formula	space group	system	functional	remark	result
silicon-I	-	Mo in an interstitial position, neutral point defects, number density 1·10²⁰ cm⁻³	r2SCAN + T-matrix and Boltzmann transport	this method missed its lab check	average phonon-defect relaxation rate 1/τ at 1 THz, force-constant change only 0.027 ns⁻¹; average phonon-defect relaxation rate 1/τ at 1.5 THz, force-constant change only 0.16 ns⁻¹; average phonon-defect relaxation rate 1/τ at 2 THz, force-constant change only 0.70 ns⁻¹; average phonon-defect relaxation rate 1/τ at 3 THz, force-constant change only 14 ns⁻¹; average phonon-defect relaxation rate 1/τ at 4 THz, force-constant change only 120 ns⁻¹; average phonon-defect relaxation rate 1/τ at 6 THz, force-constant change only 140 ns⁻¹
monoclinic hafnia	No. 14	substitutional Co on the Hf site, charge 0, spin 5/2, about C1 symmetry, nucleus: O with 2 Hf at 2.01 to 2.02 Å and 1 Co at 2.06 Å, 2.06 Å from the atom with the most spin	HSE06 hybrid DFT	a lower, rearranged state exists	isotropic ¹⁷O hyperfine constant A_iso -10.9 MHz; uniaxial hyperfine constant b of the oxygen-17 nucleus (A∥ = a + 2b) -4.34 MHz; oxygen-17 quadrupole coupling constant (QCC) -1.66 MHz; η 0.66; site spin magnetisation (Voronoi-cell integration) 0.126 electrons; s-orbital spin population in the atom's PAW sphere 0.007 electrons
wurtzite GaN with Sc on 16.7% of the cation sites	-	(0001) film at +3% biaxial strain, one quasi-random Ga40Sc8N48 cell	r2SCAN+rVV10	the same calculation in HSE06 missed its lab check	calculated bandgap (counting any defect levels) 2.2 eV
atomic O adsorbed on bare C54-TiSi2(001)	-	adsorbate density 0.64 nm^-2	rev-vdW-DF2	not checked against measurements; the thin slab distorts; the surface is metastable, as it has a lower form	binding energy to the surface (negative if bound) -7.12 eV; E_ads (vs. ½ O2) -4.03 eV
amorphous Si3N4 with 4.3 NH2 and 4.3 NH per nm²	-	Mo(CO)6 adsorbed on a full inhibitor layer of HCOOH (bound by HCOOH + NH2* → CHO2* + NH3; 4.3 per nm²), 1.16 nm² cell	ωB97M-V//r2SCAN+rVV10	not checked against measurements; one patch of a glass that a learned potential made; the slab has a lower form	molecular ΔE_ads (negative for binding) -0.62 eV
As in place of one W atom in the top plane of the W(100) surface	-	-	RPBE on rescaled rev-vdW-DF2 geometries	the same calculation in rev-vdW-DF2 missed its lab check on pure metals; metastable, as the impurity lies lower away from the site	E_form(As_W) with respect to AsH3(g) − 3/2 H2(g) and solid W -2.10 eV; energy of segregation from the corresponding site 4.6 Å deep to this site (negative if favorable) -3.92 eV
La2O3 (bulk)	P-3m1	etch reaction 1/2 La2O3(s) + 3 Hacac(g) → La(acac)3(g) + 1.5 H2O(g)	ωB97M-V//r2SCAN+rVV10	only r2SCAN+rVV10 has a lab check's verdict	energy of the overall reaction per atom removed -0.46 eV
rutile (titanium dioxide)	-	O vacancy, charge +1, spin 1/2, about Cs symmetry, nucleus: Ti with 5 O at 1.75 to 1.98 Å, 2.84 Å from the atom with the most spin	r2SCAN on HSE06 geometries	hardly checked against measurements for such a metal; the defect's images may have set the spin's place; much of the isotropic part may be the PAW potential's error; its structure isn't quite that of the measured centre; the orbital term is left out, and may be large; in a test radical the isotropic part was over 25% off the all-electron value	A_iso(⁴⁷Ti) -1.71 MHz
the gas-phase dissociation Hdmae → CH2NMe2 + CH2OH	-	parent molecule: 2-dimethylaminoethanol	B2GP-PLYP-D3(BJ)//ωB97X-D3(BJ)	not checked against measurements	bond dissociation energy (BDE) at 0 K 3.26 eV
Ir/Mo(110) (single adatom, 1.5% biaxial tensile strain)	-	-	r2SCAN+rVV10	-	nearest-neighbour distance to Mo at the preferred adsorption site 2.43 Å; zad − z_top(clean) at the lowest-energy site 1.76 Å; Bader charge at the most stable site -0.88 e; magnitude of the adatom's Hirshfeld magnetic moment (spin only) at the lowest-energy site 0.00 Bohr magnetons
six-coordinate site of α-AlF3(01-12)	-	ligand transfer F* + GeCl4 → Cl* + GeFCl3, which hands Cl to a top Al atom (originally bonded to 6 F), surface area of 1.92 nm² per cell	HSE06-D3(BJ)//r2SCAN+rVV10	not checked against measurements	initial-state adsorption energy E_ads (negative values indicate binding) -0.66 eV; net reaction energy including product desorption, relative to the separated reactants 0.42 eV; reaction energy before product desorption, relative to the separated reactants -0.86 eV; ΔE_des of the gaseous product 1.28 eV
few-layer H-MoTe2 (3 layers, AbA CaC AbA stacking order)	-	site letters run upward, cations lowercase and anions uppercase, doped between two symmetric gate electrodes, Fermi statistics at 300 K, nuclei fixed	rev-vdW-DF2	not checked against measurements	fraction of the 2DHG in layer 1 from the bottom at sheet density ps = 3×10¹³ cm⁻² 0.37; fraction of the 2DHG in layer 2 from the bottom at sheet density ps = 3×10¹³ cm⁻² 0.27; fraction of the 2DHG in layer 3 from the bottom at sheet density ps = 3×10¹³ cm⁻² 0.37; fraction of the 2DHG in layer 1 from the bottom at sheet density ps = 1×10¹³ cm⁻² 0.33; fraction of the 2DHG in layer 2 from the bottom at sheet density ps = 1×10¹³ cm⁻² 0.35; fraction of the 2DHG in layer 3 from the bottom at sheet density ps = 1×10¹³ cm⁻² 0.33
amorphous Ta2O5 with 4.7 OH per nm²	-	trimethoxy(propyl)silane adsorbed, 1.27 nm² cell	transition-state theory on r2SCAN+rVV10	not checked against measurements; one patch of a glass that a learned potential made; the slab has a lower form	activation energy of non-dissociative desorption at 250 °C (Arrhenius) 1.50 eV; log10(ν_des / s⁻¹) for desorption of the intact molecule at 250 °C 21.6; log10 k_des (k_des in s⁻¹) for desorption of the intact molecule at 150 °C 3.7; log10 k_des (k_des in s⁻¹) for desorption of the intact molecule at 250 °C 7.1; log10 k_des (k_des in s⁻¹) for desorption of the intact molecule at 350 °C 9.4; log10 k_des (k_des in s⁻¹) for desorption of the intact molecule at 450 °C 11.1
tantalum	No. 229	Ta-site W impurity at the screw dislocation (b = 1/2⟨111⟩), b = 1/2⟨111⟩, line direction ⟨111⟩, defect spacing of 8.5 Å along the line	GGA-PBEsol	the same calculation in r2SCAN missed its lab check; only the best place tried, as it's hardly bound or is repelled	segregation energy to the dislocation, sign chosen so that positive means attraction -0.01 eV
amorphous In-Ga-Zn oxide (In:Ga:Zn = 2:1:2)	-	Ga atom (with a share of the trapped electrons; neighbours O at 1.90, 1.93, 1.93 and 2.11 Å; nearest metal Zn at 2.52 Å; 1.67 Å from the defect) at an O vacancy (charge 0; the missing O was bonded to 1 In, 1 Ga and 2 Zn; nearest metals Zn at 1.5 Å, Ga at 1.7 Å, In at 1.9 Å, Zn at 2.6 Å and Zn at 3.6 Å)	LAK ΔSCF on r2SCAN geometries	not checked against measurements; a learned potential made the glass	Ga 2p core-level shift (CLS) from the mean Ga binding energy in the pristine film -0.23 eV
CH3C(C)CHC(C)CH3* → CH3C(C)CH* + CH3CC* on Ru(0001) precovered with 9.8 O atoms/nm²	-	in-plane cell area 1.02 nm²	RPBE//rev-vdW-DF2	not checked against measurements	reaction energy at infinite separation of the adsorbed species 1.47 eV
bromellite (beryllium oxide)	-	substitutional P on the O site, in the q = -1 charge state	r2SCAN meta-GGA	-	d(P–Be) for the 3 closest Be atoms 1.91 Å; P–Be stretching force constant for the 3 nearest Be neighbors 15.0 eV/Å²; 4th shortest P–Be interatomic distance 1.93 Å; spring constant along the line from phosphorus to the 4th closest beryllium atom 13.4 eV/Å²
Se-site Ti in free-standing 2H-WSe2 single layer	-	-	rev-vdW-DF2	such values missed their lab check	(+/0) thermodynamic transition level above the valence band edge -0.05 eV; donor ionization energy (+/0) 1.65 eV; ε(+1/0) vs. vacuum -5.36 eV; acceptor ionization energy (0/-) 1.79 eV; (0/-) thermodynamic transition level below the conduction band edge -0.19 eV; ε(0/-1) vs. vacuum -3.53 eV
Ir(111) slab with a p(2×2) array of O adatoms in threefold fcc positions (¼ monolayer)	-	C atom (bonded to 3 H and C; one of 3 alike) of intact adsorbed AlEt3, 0.98 nm⁻² coverage	r2SCAN+rVV10	at best metastable, as a reacted form is lower	length of the shortest carbon–hydrogen bond 1.09 Å; distance from C to its farthest bonded H neighbor 1.15 Å; C-C bond distance 1.51 Å; vertical position with respect to the top non-H surface atom prior to adsorption 1.8 Å
fragmentation of adsorbed CH2NH into CH2 and NH adspecies on Si-terminated t-WSi2(112)	-	-	rev-vdW-DF2	this method missed its lab check	activation barrier relative to the adsorbed reactant 1.35 eV; ETS − E(gas-phase reactant) -0.48 eV
amorphous InGaZnO4 with a low mass density of 4.75 g cm⁻³	-	O atom (bonded to 3 In and 1 Ga; 3.19 Å from the defect) at interstitial H (charge -1; as a hydroxyl; nearest metals In at 2.5 Å, Zn at 2.6 Å, In at 2.8 Å, Zn at 2.8 Å and Zn at 2.8 Å)	HSE06 on r2SCAN geometries	such values missed their lab check; a learned potential made the glass; metals trap two of the electrons, and in HSE06 such forms are almost never as stable as charge +1; includes a lasting rearrangement of the glass	electric quadrupole coupling constant C_Q of the O-17 nucleus -3.14 MHz
Si–O bond scission by HF in water for the SiH2(OSiH3)–OSiH3 cluster model of hydrogen silsesquioxane (HSQ)	-	microsolvated by 3 extra waters, 1 mol/L etchant, associative route	ωB97M-V/SMD//B3LYP-D4	this method missed its lab check	Gibbs free energy of activation ΔG‡ at 25 °C for the greatest climb from the reactants or any previously reached minimum 50.9 kJ mol⁻¹; log10(k_Eyring/s⁻¹) per bond at 25 °C with 1 mol/L etchant 3.9; log k2 (Eyring, per bond, k2 in M⁻¹ s⁻¹, 25 °C, infinite dilution) 3.9
gaseous GeCl3(NEtMe)	-	-	PBE0-D3(BJ)	-	d_min(Ge-Cl), central atom to ligand 2.126 Å; longest Ge–Cl coordination distance at the Ge center 2.146 Å; Ge-N bond length (central atom to ligand) 1.795 Å; intrinsic atomic orbital (IAO) charge of the central Ge atom 1.10 e; net Bader charge on the Ge center 2.03 e
the aqueous cleavage of the Si-O bond of Si(OSiH3)2(SiH3)-OSiH3 (a cluster model of silicon's native oxide) by HF2⁻	-	3 further explicit waters, etchant at 1 mol/L, associative path	r2SCAN-D4/SMD//B3LYP-D4	this method missed its lab check	ΔG of the reactant complex vs. separated reactants (25 °C) 31.8 kJ mol⁻¹; first transition-state free energy referenced to the reactants at infinite separation (silicon–fluorine bond formation, 25 °C) 41.0 kJ mol⁻¹; Gibbs free energy change for forming the intermediate adduct from the separated reactants at 25 °C 33.5 kJ mol⁻¹; G_rel of transition state 2 (H transfer and Si–O bond rupture, 25 °C, zero at the isolated reactants) 51.6 kJ mol⁻¹; relative free energy of the product complex (PC) at 25 °C, with the sum of the isolated reactants set to zero 6.4 kJ mol⁻¹
Ge interstitial in a-TiN	-	largest-void insertion with ionic relaxation, mean of the per-site values	PBEsol on r2SCAN geometries	the same calculation in r2SCAN missed its lab check; a learned potential made the glass; other atoms move most in some hops; the glass settled further at some sites; single hops understate the barrier to diffusion	single-hop diffusion barrier, easiest hop 1.14 eV; insertion energy at the transition state of the easiest hop, with respect to bulk Ge 1.97 eV
wurtzite aluminum nitride	No. 186	substitutional Se on the N site	r2SCAN meta-GGA	may be far off, from a poor partition	Bader charge of the Se atom in charge state +1 -1.68 e
7 atomic planes of B1 TiN(111), N-terminated, between MnP-type PtSi(010) electrodes	-	stacking sequence from the bottom, 3:13:3 surface-cell match, coherency strain at most 2.8%, relative azimuthal rotation of close-packed rows between neighbours 1° then 1°	GGA-PBEsol	the same calculation in r2SCAN missed its lab check; an idealized interface; a lower structure may exist	work of adhesion of the top PtSi on TiN 2.56 J/m^2
RuF4 adsorbed on Al-terminated RuAl(100) precovered with 11.2 F per nm²	-	1.07 nm² cell	r2SCAN+rVV10//rev-vdW-DF2	the same calculation in rev-vdW-DF2 missed its lab check on clean surfaces; the surface itself rearranges; the layer rearranges into a higher form than its reference, and a lower one may exist	ΔE_ads (negative for stable adsorption) -5.55 eV; change in adsorption energy relative to the clean surface (positive = weaker binding) 2.94 eV
SiH2OC(CH3)(CHC(CH3)(O))* → SiH2* + acac* on Ni(111)	-	acac: acetylacetonate	harmonic transition-state theory on RPBE//rev-vdW-DF2	the saddle has no imaginary mode on a rigid slab	log10 of the forward rate constant in s⁻¹ at 200 °C 6.5; log10 of the forward rate constant in s⁻¹ at 300 °C 7.7; log10 of the forward rate constant in s⁻¹ at 400 °C 8.5; 300 °C reverse rate constant per site at unit coverages, log10(k/s⁻¹) 9.6
TiN(111), with a full layer of O in the places of the next N, and H on one O in three	-	-	RPBE	an idealized termination	electron work function 3.6 eV
H2SO4-induced Ti–N bond rupture in the oxidized titanium nitride surface model Ti(OH)3-NHTi(OH)3 under aqueous conditions	-	pathway with the new ligand coordinating to the metal first, 3 additional explicit waters, preformed etchant complex at 1 mol/L	LC-ωPBE-D3(BJ)/SMD//B3LYP-D4	this method missed its lab check; rough, as its top isn't a saddle; the metal has fewer neighbors than in many solids, so may react far more easily than its film; the metal may hold too few waters; ωB97M-V's barriers on metals are below measured ones; forms with a further bridge, which can be much lower, were left out	Gibbs free energy of activation ΔG‡ at 25 °C for the greatest climb from the reactants or any previously reached minimum 43.6 kJ mol⁻¹; log10(k_Eyring/s⁻¹) per bond at 25 °C with 1 mol/L pre-associated etchant 5.2
pair of neutral As and Hg atoms in vacuum	-	lowest-energy state found, zero impact parameter, as a function of c.m. collision energy	scalar-relativistic ωB97M-V	not checked against measurements	classical turning point at 1 eV 2.205 Å; classical turning point at 3 eV 1.953 Å; classical turning point at 10 eV 1.692 Å; classical turning point at 30 eV 1.443 Å; classical turning point at 100 eV 1.172 Å; classical turning point at 300 eV 0.935 Å